DFT results

SbSeBr (antimony selenobromide) (space group F$\bar{4}$3m, no. 216) was studied in HSE06, where its calculated electronic band gap equals 1.84 eV. Experimentally, SbSeBr (SbSI type, Pnma) has a band gap of 1.84 eV. Within HSE06+D3, CaNa$_{2}$O$_{2}$ (space group P$\bar{3}$m1, no. 164) is found to have a calculated direct gap E$_{g}$^dir of 4.70 eV, a mass density of 3.04 g/cc and an energy relative to competing phases of 60 meV/atom. Within r2SCAN, AuLiS (space group Fddd, no. 70) is found to have a calculated electronic band gap of 1.79 eV. Within HSE06, ZnAuC$_{3}$N$_{3}$ (space group Aem2, no. 39) is found to have a calculated electronic band gap of 4.64 eV. In$_{3}$Li$_{2}$ (space group P4/mmm, no. 123) was studied in r2SCAN, where its hyperbolic bandwidth equals 0.00 eV, its CIELAB chroma equals 1, its L* equals 94, its colour coordinate a* equals -1, its b* equals 1 and its lowest plasma energy ħω_p over all polarisations equals 5.15 eV. alpha-tungsten diphosphide was studied in r2SCAN, where its net spin moment equals 0.00 μB per atom. Within r2SCAN, RuLaGeH (space group P4/nmm, no. 129) is found to have a formation energy from the elements of -0.76 eV atom⁻¹. Within r2SCAN, cubic sodium antimonide (space group Fm$\bar{3}$m, no. 225) is found to have a static ε$_{r}$ of 21.5. CaZr4P5 (space group I4/m) was studied in a learned potential, quasi-harmonic to first order, on a structure that the potential relaxed and DFT didn't, where its α$_{L}$ (directional avg., 300 K, ML potential) equals 8.4 ppm/K, its average coefficient of linear thermal expansion between 300 and 1000 K from a machine-learned interatomic potential equals 9.1 ppm/K, its average Grüneisen parameter at 300 K from a machine-learning potential equals 1.63, its thermal pressure coefficient at 300 K from a machine-learning potential equals 3.17 MPa/K, its axial thermal expansivity along a at T = 300 K using a machine-learned force field equals 8.1 ppm/K and its linear thermal expansion coefficient along the b axis at 300 K from a machine-learned potential equals 8.1 ppm/K. Within the Bethe-Salpeter equation (on r2SCAN's bands), Rb$_{2}$SbF$_{5}$ (rubidium pentafluoroantimonate) (space group Cmcm, no. 63) (gap: G0W0) is found to have a BSE binding energy of the lowest singlet exciton of 1.903 eV, an E(first bright exciton) − E(S$_{1}$) of 0.000 meV, an energy difference ΔE between the first non-dark singlet state and the lowest singlet state of 0.000 meV, a total oscillator strength of the first bright excitonic transition of 2.54 per nm³, an oscillator strength f of the lowest-energy bright exciton, maximized over light polarization of 7.6 per nm³ and a ΔE$_{ST}$ of 1181.2 meV. Within r2SCAN+D4, AuSbTe (space group Pc, no. 7) is found to have a formation energy from the elements of -0.07 eV atom⁻¹. Within r2SCAN, Zn$_{2}$ScLiSi$_{2}$ (space group P$\bar{3}$m1, no. 164) is found to have an atomic volume of 15.7 Å^3/atom. Rh$_{2}$HfMg (space group Fm$\bar{3}$m, no. 225) (wavelength: 633, thickness: 10) was studied in PBEsol, where its b* equals -7, its CIELAB chroma equals 8, its flat-surface solar absorptance equals 41 %, its T$_{vis}$ (daylight, 10 nm thick film) equals 44 %, its hyperbolic bandwidth equals 0.00 eV and its reflectance contrast between polarisations at 633 nm equals 0 points. Within r2SCAN+rVV10, AlNaTe$_{2}$ (space group I4/mcm, no. 140) is found to have an atomic volume of 28.7 Å^3/atom. Within r2SCAN, AlTaO$_{4}$ (aluminum tantalate) (space group C2/m, no. 12) is found to have a high-frequency dielectric constant ε$_{∞}$ (r2SCAN) of 3.65. Within r2SCAN, LiTi2Co (space group Fm-3m) is found to have a calculated electronic band gap of 0.00 eV.